## In-Ga-Zn oxide (amorphous, 1:3:2 metal atomic ratio), Ga atom (with a share of the trapped electrons; neighbours O at 1.85, 1.88 and 1.98 Å; nearest metal Ga at 2.40 Å; 5.26 Å from the defect) at interstitial H (charge -1; as a hydroxyl; nearest metals Zn at 2.6 Å, In at 2.6 Å, In at 2.7 Å, Ga at 3.0 Å and Ga at 3.1 Å)
LAK ΔSCF on r2SCAN geometries results
remark: not checked against measurements; a learned potential made the glass; metals trap two of the electrons, and in HSE06 such forms are almost never as stable as charge +1; without the cell's charged background, about 0.2 eV higher per unit of positive charge
Ga 2p BE shift vs. mean Ga BE of the defect-free film: -0.53 eV

## amorphous Ga2O3, Ga atom (neighbours O at 1.78, 1.84, 1.85 and 1.86 Å; nearest metal Ga at 2.80 Å; 2.35 Å from the defect) at an O vacancy (charge +2; the missing O was bonded to 3 Ga; nearest metals Ga at 2.2 Å, Ga at 2.4 Å, Ga at 2.7 Å, Ga at 3.4 Å and Ga at 3.5 Å)
LAK ΔSCF on r2SCAN geometries results
remark: not checked against measurements; a learned potential made the glass; without the cell's charged background, about 0.2 eV higher per unit of positive charge
Ga 2p BE shift vs. mean Ga BE of the defect-free film: 0.16 eV

## amorphous In-Ga-Zn oxide (In:Ga:Zn = 2:3:1), Ga atom (with a share of the trapped electrons; neighbours O at 1.88, 1.89, 1.96 and 2.02 Å; nearest metal In at 2.63 Å; 1.99 Å from the defect) at an O vacancy (charge 0; the missing O was bonded to 1 In and 2 Ga; nearest metals In at 1.4 Å, Ga at 2.0 Å, Ga at 2.5 Å, Zn at 3.5 Å and Ga at 3.5 Å)
LAK ΔSCF on r2SCAN geometries results
remark: not checked against measurements; a learned potential made the glass
Ga 2p BE shift vs. mean Ga BE of the defect-free film: -0.79 eV

## In-Ga-Zn oxide (amorphous, 1:2:1 metal atomic ratio), nearest metal to an H on metal at interstitial H (charge -1)
LAK ΔSCF on r2SCAN geometries results
remark: not checked against measurements; a learned potential made the glass; without the cell's charged background, about 0.2 eV higher per unit of positive charge; most sites include a lasting rearrangement of the glass; most sites probably have a lower form
ΔEB(Ga 2p) relative to the Ga average in the defect-free film (mean of 5 sites where the atom is Ga): -0.38 eV
Ga 2p XPS binding-energy shift from the element's average in the defect-free film (lowest of 5 sites occupied by Ga): -0.61 eV
highest gallium 2p binding-energy shift among the 5 sites occupied by gallium, with that element's mean in the defect-free film taken as zero: 0.17 eV
ΔEB(Zn 2p) relative to the Zn average in the defect-free film (mean of 8 sites where the atom is Zn): -0.05 eV
Zn 2p XPS binding-energy shift from the element's average in the defect-free film (lowest of 8 sites occupied by Zn): -0.47 eV
highest zinc 2p binding-energy shift among the 8 sites occupied by zinc, with that element's mean in the defect-free film taken as zero: 0.29 eV

## InGaZnO4 quenched into the amorphous state at 270 K ps⁻¹, Ga atom (neighbours O at 1.78, 1.84, 1.87 and 1.89 Å; nearest metal In at 2.81 Å), non-defective cell, melt-quench realization 1
r2SCAN ΔSCF results
remark: not checked against measurements; a learned potential made the glass
Ga 2p BE shift vs. mean Ga BE of the defect-free film: 0.17 eV

## zinc-blende GaAs (F-43m), Sn on As's site, charge -1, atom: Ga with 3 As at 2.46 Å and 1 Sn at 2.53 Å, 2.5 Å from the defect
r2SCAN ΔSCF results
remark: such values missed their lab check, which had only other elements; one k-point can split like atoms by about 0.3 eV
Ga 2p BE shift vs. pristine crystal: -0.68 eV
initial-state term of ΔEB(Ga 2p) (defective minus perfect crystal): -0.60 eV
final-state term of the Ga 2p CLS (referenced to the defect-free bulk): -0.08 eV

## amorphous indium gallium oxide with an atomic In:Ga ratio of 1:5, Ga atom (neighbours O at 1.81, 1.82, 1.85 and 1.91 Å; nearest metal Ga at 3.17 Å; 2.41 Å from the defect) at interstitial H (charge +1; as a hydroxyl; nearest metals Ga at 2.3 Å, Ga at 2.4 Å, Ga at 2.5 Å, In at 3.1 Å and In at 3.2 Å)
HSE06 ΔSCF on r2SCAN geometries results
remark: not checked against measurements; a learned potential made the glass; without the cell's charged background, about 0.2 eV higher per unit of positive charge
Ga 2p BE shift vs. mean Ga BE of the defect-free film: -0.01 eV

## amorphous In-Ga-Zn oxide (In:Ga:Zn = 1:4:1), Ga atom (neighbours O at 1.84, 1.85 and 1.87 Å; H at 1.55 Å; nearest metal Zn at 2.94 Å; 1.55 Å from the defect) at interstitial H (charge -1; as H on metal; nearest metals Ga at 1.5 Å, Zn at 1.7 Å, Ga at 2.9 Å, Ga at 3.3 Å and Ga at 3.4 Å)
r2SCAN ΔSCF results
remark: not checked against measurements; a learned potential made the glass; usually not the lowest form at this charge; without the cell's charged background, about 0.2 eV higher per unit of positive charge
Ga 2p BE shift vs. mean Ga BE of the defect-free film: -0.21 eV

## amorphous gallium zinc oxide with an atomic Ga:Zn ratio of 1:2, Ga atom (neighbours O at 1.86, 1.99, 1.99 and 2.17 Å; H at 1.63 Å; nearest metal Zn at 2.91 Å; 1.63 Å from the defect) at interstitial H (charge -1; as H on metal; nearest metals Ga at 1.6 Å, Zn at 1.8 Å, Zn at 2.8 Å, Ga at 2.9 Å and Ga at 2.9 Å)
r2SCAN ΔSCF results
remark: not checked against measurements; a learned potential made the glass; usually not the lowest form at this charge; without the cell's charged background, about 0.2 eV higher per unit of positive charge
Ga 2p BE shift vs. mean Ga BE of the defect-free film: -0.01 eV

## In-Ga-Zn oxide (amorphous, 1:3:6 metal atomic ratio), Ga atom (neighbours O at 1.83, 1.83 and 1.86 Å; H at 1.63 Å; nearest metal Zn at 3.02 Å; 1.63 Å from the defect) at an O vacancy holding one H (charge +1; as H on metal; the missing O was bonded to 1 Ga and 2 Zn; nearest metals Ga at 1.8 Å, Zn at 1.9 Å, Zn at 2.3 Å, Zn at 2.6 Å and Ga at 3.3 Å)
HSE06 ΔSCF on r2SCAN geometries results
remark: not checked against measurements; a learned potential made the glass; without the cell's charged background, about 0.2 eV higher per unit of positive charge
Ga 2p BE shift vs. mean Ga BE of the defect-free film: 0.47 eV